DFT results

compound	space group	system	functional	remark	ε(+1/0) − E<sub>VBM</sub>,bulk at the core [eV]	ε(0/-1) − E<sub>VBM</sub>,bulk at the core [eV]
SiC	P63mc	Ge on Si's site at the threading edge (a-type) dislocation, 4H polytype, Burgers vector 1/3⟨11-20⟩, line along [0001], glide plane (1-100), lowest core structure found, one defect per 10.1 Å of line	r2SCAN	not checked against measurements	0.76	1.12